Crystal & Symmetry & Case & Method & Remark & a_iso(¹⁷O) [MHz] & Anisotropic part b of the ¹⁷O hyperfine interaction (A∥ = a_iso + 2b) [MHz] & Oxygen-17 quadrupole coupling constant (QCC) [MHz] & N↑ − N↓ in the atom's Voronoi cell [electrons] \\
\hline
o-HfO2 & Pca2_1, #29 & oxygen self-interstitial (O_i), charge -1, spin 1/2, about C1 symmetry, nucleus: O with 1 O at 2.00 Å and 3 Hf at 2.06 to 2.32 Å, part of the defect, 2.0 Å from the atom with the most spin & DD-PBE0 on HSE06 geometries & this charge is never the stable one; the electron may be partly the host's own & -82.4 & -60.9 & -6.31 & 0.370 \\
quartz (SiO2) & P3_221, #154 & magnesium–vacancy defect pair (MgSi–VO), charge -1, spin 1/2, about C1 symmetry, nucleus: O with 2 Si at 1.62 Å, 1.62 Å from the atom with the most spin & PBEsol on HSE06 geometries & - & -82.8 & -6.67 & -5.35 & 0.051 \\
corundum (Al2O3) & - & silicon–hydrogen defect pair (Si_Al–H_i), charge -1, spin 1/2, about C3 symmetry, nucleus: O with 3 Al at 1.78 to 1.88 Å, 2.6 Å from the atom with the most spin, mean of 3 alike & PBEsol on HSE06 geometries & - & -49.2 & -7.05 & 2.66 & 0.061 \\
B1 MgO & - & vacancy–hydrogen defect pair (V_Mg–H_i), charge +1, spin 1, about Cs symmetry, nucleus: O with 6 Mg at 2.08 to 2.14 Å, 2.94 Å from the atom with the most spin, mean of 4 alike & DD-PBE0 on HSE06 geometries & HSE06, which gave the structure, may spread the hole too far & -1.17 & -2.19 & -0.68 & 0.023 \\